Simulation summary

| Crystal | Space group | Case | Method | Remark | Result |
|---|---|---|---|---|---|
| wurtzite AlN | #186 | Y-vacancy pair (Y_Al–V_Al), charge -1, spin 1, about Cs symmetry, nucleus: Y with 5 N at 2.10 to 2.59 Å, part of the defect, 4.19 Å from the atom with the most spin | r²SCAN on HSE06 geometries | - | local spin population from Voronoi analysis 0.007 electrons |
| zinc-blende GaAs | - | Ag replacing Ga, charge -1, spin 1/2, about C1 symmetry, nucleus: As with 3 Ga at 2.42 to 2.44 Å and 1 Ag at 2.55 Å, with the most spin | PBEsol on HSE06 geometries | sensitive to the k-mesh | local spin population from Voronoi analysis 0.195 electrons |
| 4H-SiC | #186 | Ru interstitial, 4H polytype, charge -1, spin 1/2, about C1 symmetry, nucleus: Si with 3 C at 1.85 to 1.96 Å and 1 Ru at 2.16 Å, 2.16 Å from the atom with the most spin | HSE06 | - | local spin population from Voronoi analysis 0.027 electrons; local s-channel spin population (PAW-sphere projection) 0.004 electrons; p-projected spin magnetization within the atom's PAW sphere 0.008 electrons |
| rutile SnO2 | P42/mnm | Bi on Sn's site, charge 0, spin 1/2, about D2h symmetry, nucleus: Sn with 6 O at 2.06 to 2.07 Å, 5.73 Å from the atom with the most spin, mean of 8 alike | HSE06 | - | local spin population from Voronoi analysis 0.001 electrons; local s-channel spin population (PAW-sphere projection) 0.001 electrons |
| alpha-quartz SiO2 | #154 | N-Zr pair (N_O–Zr_Si), charge +2, spin 1/2, about C1 symmetry, nucleus: Si with 4 O at 1.58 to 1.74 Å, 2.74 Å from the atom with the most spin | HSE06 | - | local spin population from Voronoi analysis 0.003 electrons; local s-channel spin population (PAW-sphere projection) -0.001 electrons; p-projected spin magnetization within the atom's PAW sphere -0.001 electrons; d-projected spin magnetization within the atom's PAW sphere 0.002 electrons |
| diamond cubic Si | Fd-3m | S on Si's site next to interstitial H, charge 0, spin 1/2, about C3v symmetry, nucleus: Si with 4 Si at 2.35 to 2.37 Å, 3.81 Å from the atom with the most spin, mean of 6 alike | r²SCAN on HSE06 geometries | the cell is far too small for this state | local spin population from Voronoi analysis 0.015 electrons |
| ordered Hf0.5Zr0.5O2 | #7 | Al-W pair (Al_Zr–W_Hf), polar orthorhombic phase, Hf and Zr in alternate (001) planes, charge 0, spin 1/2, about C1 symmetry, nucleus: Hf with 7 O at 2.03 to 2.35 Å, 3.51 Å from the atom with the most spin | r²SCAN on HSE06 geometries | - | local spin population from Voronoi analysis 0.003 electrons |
| monoclinic HfO2 | - | Y-H pair (Y_Hf–H_i), charge -1, spin 1/2, about C1 symmetry, nucleus: Hf with 7 O at 2.05 to 2.23 Å, 3.34 Å from the atom with the most spin | PBEsol on HSE06 geometries | this charge is never the stable one | local spin population from Voronoi analysis 0.041 electrons |
| alpha-Al2O3 | #167 | Ta replacing Al, charge +1, spin 1/2, about C1 symmetry, nucleus: Ta with 6 O at 1.91 to 2.09 Å, part of the defect and with the most spin | PBEsol on HSE06 geometries | - | local spin population from Voronoi analysis 0.681 electrons |
| monoclinic ZrO2 | - | Ru replacing Zr, charge -3, spin 1/2, about C1 symmetry, nucleus: Zr with 7 O at 2.12 to 2.30 Å and 1 Ru at 2.68 Å, 2.68 Å from the atom with the most spin | HSE06 | this charge is never the stable one | local spin population from Voronoi analysis -0.030 electrons; local s-channel spin population (PAW-sphere projection) -0.003 electrons; d-projected spin magnetization within the atom's PAW sphere -0.021 electrons |
| diamond-cubic Ge | #227 | Mg at a substitutional site, at the measured lattice, charge -1, spin 1/2, about Cs symmetry, nucleus: Ge with 3 Ge at 2.42 to 2.44 Å and 1 Mg at 2.51 Å, 4.17 Å from the atom with the most spin, mean of 2 alike | r²SCAN on HSE06 geometries | not fully relaxed; probably depends on the cell's size; sensitive to the k-mesh | local spin population from Voronoi analysis 0.030 electrons |
| β-Si3N4 | P63/m | Tc on Si's site, charge +2, spin 1/2, about Cs symmetry, nucleus: Si with 4 N at 1.70 to 1.81 Å, 3.09 Å from the atom with the most spin, mean of 2 alike | PBEsol on HSE06 geometries | - | local spin population from Voronoi analysis 0.009 electrons |